Computed values

Crystal  System  Method  Remark  Result
non-crystalline SiO$_2$ carrying 4.1 OH per nm² of surface  C atom (in a molecule with no bond to the surface; bonded to 3 C) of intact adsorbed benzaldehyde, adsorbed at a surface density of 0.69 × 10¹⁴ per cm²  PBEsol ΔSCF on r²SCAN+rVV10 geometries  not checked against measurements; one small patch, and a learned potential made the glass; the surface is metastable, as it has a lower form; at best metastable, as a reacted form is lower  core-level C 1s binding-energy shift (relative to C bonded to 3 C in gaseous benzaldehyde) -0.10 eV
F at the Σ9 (114)[1-10] symmetric tilt grain boundary in bcc Mo  interstitial, 4.75 solute atoms per nm²  r²SCAN  -  shortest F-Mo distance 2.14 Å; Bader charge of the F solute -0.81 e; expansion normal to the boundary, relative to the clean one 0.25 Å
gaseous ClCN  name: cyanogen chloride  r²SCAN-D4//ωB97X-D3(BJ)  -  adiabatic ionization energy 11.94 eV
gaseous SiI(NMe2)2  name: bis(dimethylamido)iodosilicon  ωB97M-V without VV10//ωB97X-D3(BJ)  not checked against measurements  mean static electronic polarizability 20.5 Å³
amine-functionalized monoclinic HfO$_2$(001) bearing 3.8 bridging NH$_2$ and 3.8 bridging OH groups per square nanometer  surface Hf atom (bonded to 5 O and N, and to Cl of the adsorbate; 1.2 Å below the adsorbate-free surface's top heavy atom) beside reacted SiMe3Cl (split into C3H9Si (on N) and Cl (on Hf)), adsorbed at a surface density of 0.95 × 10¹⁴ per cm²  r²SCAN+rVV10  the surface is metastable, as it has a lower form; other products may be lower  shortest bond length Hf-O 1.98 Å; longest bond length Hf-O 2.31 Å; bond length Hf-N 2.22 Å; bond length Hf-Cl (to the adsorbate) 2.61 Å
hydrogen-passivated Si(100)-2×1 surface with one H bonded to each dimer Si atom  reaction Si-H* + Si2H6 → Si-SiH3* + SiH4 (ligand exchange on a hydrogen-ended surface), simulation cell of area 1.18 nm²  HSE06-D3(BJ)//r²SCAN+rVV10  its k-points omit Γ, so the gap may be too wide  lowest unoccupied level of the slab (after the step, with any gaseous product gone, relative to vacuum) -3.38 eV
polar o-ZrO$_2$ co-doped on the cation sublattice with Sc (6.25%) and Ta (6.25%)  stress-free cell, one SQS of composition Zr$_{28}$Sc$_2$Ta$_2$O$_{64}$, uniform +P to -P reversal, polar ↔ spacer layers  GGA-PBEsol  not checked against measurements; another path to the same state is lower  switching barrier 93.7 meV per formula unit
adsorbate-free W(110)  Cl atom (in ClSi; bonded to Si) of reacted SiCl4 (split into ClSi (on W) and 3 × Cl (on W)), adsorbed at a surface density of 0.88 × 10¹⁴ per cm²  RPBE ΔSCF on r²SCAN+rVV10 geometries  not checked against measurements; other products may be lower  core-level Cl 2p3/2 binding-energy shift (relative to Cl bonded to Si in gaseous SiCl4, after adding the adsorbate-free surface's work function) -2.76 eV
reaction Ni(iPr-amd)2* → Ni(CH3CH(CH3)NC(CH2)NCH(CH3)CH3)(iPr-amd)* + H* on Si-terminated NiSi2(111)  iPr-amd: N,N'-diisopropylacetamidinate  optB88-vdW//rev-vdW-DF2  the same calculation in rev-vdW-DF2 missed its lab check  activation barrier from the adsorbed reactant 1.93 eV; energy of the transition state relative to the gas-phase reactant -1.47 eV
Al,Sc-codoped polar orthorhombic (Pca2_1) HfO$_2$ with Al on 6.25% and Sc on 6.25% of the cation sites and compensating vacancies on 3.12% of the O sites  fully relaxed Hf$_{28}$Al$_2$Sc$_2$O$_{62}$ supercell, one special quasi-random structure  r²SCAN+rVV10  -  effective coordination number of Al 5.4; mean bond length of Al 1.919 Å; effective coordination number of Hf 6.5; mean bond length of Hf 2.120 Å; effective coordination number of Sc 6.4; mean bond length of Sc 2.137 Å
gaseous RuBr  name: ruthenium monobromide  PBE0-D3(BJ)//ωB97X-D3(BJ)  not checked against measurements; includes a large, rough spin-orbit shift; not a one-electron transition, so may not be a spectrum's first strong band  vertical electron affinity 1.29 eV; anion vertical detachment energy 1.43 eV
non-crystalline Si$_3$N$_4$ with 4.3 surface NH$_2$ and 4.3 surface NH per square nanometer  reaction N-H* + Ru(EtCp)2 → N-Ru(EtCp)* + EtCpH (Ru(EtCp)2 = bis(ethylcyclopentadienyl)ruthenium) at a full inhibitor layer of pivalic acid (bound by tBuCOOH + NH2* → C5H9O2* + NH3; 3.4 per nm²), supercell area of 1.16 nm²  r²SCAN+rVV10  not checked against measurements; a structure isn't fully relaxed; from a constrained structure, not a true saddle; its edge-sharing tetrahedra may be unusually reactive; one patch of a glass that a learned potential made; the slab has a lower form  transition-state energy (relative to the separated reactants) 9.22 eV; activation barrier (from the adsorbed state) 9.86 eV; shift of the transition-state energy by the inhibitor (inhibited less uninhibited surface, each at its best site) 7.61 eV
elementary step *SiCl$_2$OC(CH$_3$)(CHC(CH$_3$)(O)) → *SiClOC(CH$_3$)(CHC(CH$_3$)(O)) + *Cl on the Si termination of IrSi(011) (cell axes b < a < c)  -  harmonic transition-state theory on RPBE//rev-vdW-DF2  -  log10 of the forward rate constant in s⁻¹ (200 °C) 10.4; log10 of the forward rate constant in s⁻¹ (300 °C) 10.8; log10 of the forward rate constant in s⁻¹ (400 °C) 11.1; log10 of the backward rate constant in s⁻¹ (300 °C, per site at unit coverages) 1.6
InGaZnO$_4$ in the amorphous state  O atom (neighbours Zn at 1.87 Å (which has 4 O), Zn at 1.87 Å (3 O), In at 2.05 Å (5 O); 2.54 Å from the defect) at an O vacancy (charge +2; the missing O was bonded to 1 In, 1 Ga and 1 Zn; nearest metals In at 2.1 Å, Zn at 2.2 Å, Ga at 2.4 Å, Zn at 2.9 Å and Zn at 3.0 Å)  LAK with a full core hole on r²SCAN geometries  such values missed their lab check; a learned potential made the glass  shift of the onset of the O K-edge absorption (relative to the same atom without the defect) -0.13 eV; shift of the centroid of the O K-edge absorption (relative to the same atom without the defect) 0.00 eV
Al-substituted polar orthorhombic ZrO$_2$ with Al on 6.25% of cation sites and 1.56% of the O sites vacant to compensate it  epitaxially strained to the (001) plane of the polar phase at -3% biaxial strain, in its own lowest-energy orientation, single Zr$_{30}$Al$_2$O$_{63}$ SQS  GGA-PBEsol  not checked against measurements  energy relative to the polar Pca21 film -52.4 meV per formula unit
the reaction CO2* → CO* + O* on Ru(0001) precovered with 5.9 O per nm²  1.02 nm² cell  harmonic transition-state theory on RPBE//rev-vdW-DF2  the barrier may be too high, as the path starts above the reactants' lowest state; the reactant is unbound in this method, so this means little  log10 of the forward rate constant in s⁻¹ (200 °C) -0.6; log10 of the forward rate constant in s⁻¹ (300 °C) 1.5; log10 of the forward rate constant in s⁻¹ (400 °C) 3.0
the gas-phase ion-pair formation e⁻ + Ti(SH) → Ti⁺ + SH⁻ + e⁻  -  PBE0-D3(BJ)//ωB97X-D3(BJ)  not checked against measurements  thermochemical threshold energy at 0 K 7.73 eV
single molybdenum adatom on Ta(110) whose surface layer is a quarter Cu  -  RPBE  the same calculation in r2SCAN+rVV10 missed its lab check on metal adatoms; the added element's arrangement is assumed  adsorption energy from the free atom (negative if bound) -4.465 eV
(110) facet of ZnF$_2$  reaction Zn(NMe2)* + F* + Ga(NMe2)3(g) → Zn(NMe2)2* + GaF(NMe2)2(g) at a top Zn atom (originally bonded to 5 F), cell area 1.65 nm²  RPBE//r²SCAN+rVV10  not checked against measurements; a state may be metastable  reaction energy of the ligand's uptake -0.40 eV
Ir(110)-(1×2), with missing rows  -  GGA-PBEsol  -  work function 5.29 eV
pristine (001) facet of C54-type TiSi$_2$  Si atom (in SiH2; bonded to 2 H, and to 2 Si and Ti of the surface) of reacted SiH2I2 (split into SiH2 (on Si and Ti) and 2 × I (on Ti)), adsorbed at a surface density of 0.64 × 10¹⁴ per cm²  RPBE ΔSCF on r²SCAN+rVV10 geometries  not checked against measurements; the thin slab distorts; the surface is metastable, as it has a lower form; other products may be lower  core-level Si 2p3/2 binding-energy shift (relative to Si bonded to 2 H and 2 I in gaseous SiH2I2, after adding the adsorbate-free surface's work function) -4.73 eV
a-InGaZnO (In:Ga:Zn = 5:1:6)  Zn atom (neighbours O at 1.94, 1.95, 1.97 and 2.00 Å; nearest metal Zn at 2.85 Å; 3.74 Å from the defect) at interstitial H (charge +1; as a hydroxyl; nearest metals Zn at 2.5 Å, Zn at 2.6 Å, In at 2.7 Å, In at 3.0 Å and Zn at 3.3 Å)  LAK ΔSCF on r²SCAN geometries  not checked against measurements; a learned potential made the glass; without the cell's charged background, about 0.2 eV higher per unit of positive charge  core-level Zn 2p binding-energy shift (relative to its element's mean in the defect-free film) -0.58 eV
holes self-trapped as a peroxide in the +2 charge state in amorphous indium zinc oxide (In:Zn atomic ratio 2:1)  on atoms within a few Å of an O site at the top of the valence band, originally bonded to Zn at 1.89 Å, Zn at 1.90 Å, Zn at 1.94 Å, Zn at 2.02 Å, Fermi level at the conduction band minimum, against the perfect film  HSE  a learned potential made the glass; not checked against measurements, and a related check on crystals missed; one site in one model  formation energy (charge +2) 2.23 eV
surface reaction RuCl4(ads) + SiH3(ads) → RuCl3(ads) + SiH3Cl(ads) on the Ru/Si-terminated (110) surface of CsCl-type RuSi  -  RPBE//rev-vdW-DF2  the saddle is only one stage's, and another may be higher; DFT didn't follow the whole path  activation barrier from the separately adsorbed reactants 0.40 eV
gaseous InCl(NH2)2  name: diamidochloroindium  ωB97M-V//ωB97X-D3(BJ)  -  change in the cation's energy on relaxing from the neutral's geometry -0.71 eV; change in the anion's energy on relaxing from the neutral's geometry -1.00 eV
the gas-phase dissociation Mo(EtCp)(CO)2 → Mo(CO)2 + EtCp  -  ωB97M-V//ωB97X-D3(BJ)  not checked against measurements; a ground state's spin is unsure  bond dissociation energy at 0 K 4.49 eV
Σ61 (954)[-111] symmetric tilt grain boundary in fcc Cu  -  r²SCAN + Landauer transport  this method missed its lab check; a lower structure may exist  specific resistance 0.133 fΩ m²; mean electron reflection probability 13.1 %; Landauer conductance per area 0.9809 ×10¹⁵ S/m²
a-WO$_3$ surface (4.1 OH nm⁻²) representing the native oxide of tungsten  reaction O-H* + Mo(NtBu)2(NMe2)2 → O-Mo(NtBu)2(NMe2)* + HNMe2 (Mo(NtBu)2(NMe2)2 = bis(tert-butylimido)bis(dimethylamido)molybdenum), surface cell area 1.46 nm², p = 10 Pa  transition-state theory on optB88-vdW//r²SCAN+rVV10  not checked against measurements; a structure isn't fully relaxed; an upper limit; one patch of a glass that a learned potential made; other bonds change too; the product isn't quite the equation's  Arrhenius activation energy of desorption of the gaseous product (250 °C) 1.25 eV; log10 of the rate constant of desorption of the gaseous product in s⁻¹ (250 °C) 7.8
unimolecular gas-phase decomposition of the rearranged AlH$_3$(C$_2$H$_4$) monocation to AlH$_2$(C$_2$H$_4$)⁺ + H  -  ωB97M-V//ωB97X-D3(BJ)  not checked against measurements  dissociation energy at 0 K 1.96 eV
rutile-type TiO$_2$ with 2 substitutional Sc on the Ti sublattice and 1 vacancy on the O sublattice per 8-formula-unit cell  lowest-energy configuration found, (001) film under -2% biaxial strain, space group Imm2, ideal rutile axes with a ≤ b  r²SCAN+rVV10  not checked against measurements; undoped rutile TiO2 comes out much too soft; includes local shifts around the defects  mean polar displacement of Ti along a 0.049 Å; mean polar displacement of Ti along b 0.049 Å; mean polar displacement of Ti along c 0.000 Å; ionic polarization from formal charges 7.3 μC/cm²
Si-N bond breaking in silicon nitride (modeled by the cluster Si(NH$_2$)$_2$F-NHSiH$_3$) by an aqueous etchant of HF plus HCl  3 extra explicit H2O, [preassociated etchant] = 1 M, associative mechanism  ωB97M-V/SMD//B3LYP-D4  this method missed its lab check; the change with temperature is unreliable; probably overstates the barrier, as another protonated group would leave first; ωB97M-V's Si-N barriers are far below those from measured etch rates  Gibbs energy barrier at 80 °C (largest rise from the reactants or any minimum reached first) 31.4 kJ/mol; log10 of the Eyring rate per bond in s⁻¹ (80 °C, 1 mol/L of preassociated etchant) 8.2
substitutional N on the O site in amorphous In-Ga-O (In:Ga = 3:1)  O site with original O–In bond lengths of 2.15, 2.16, 2.17 and 2.21 Å, E$_F$ at the CBM, referenced to ½N$_2$ and ½O$_2$  HSE  a learned potential made the glass; not checked against measurements, and a related check on crystals missed; a single hole may be bound too weakly; one site in one model  formation energy (charge 0) 5.06 eV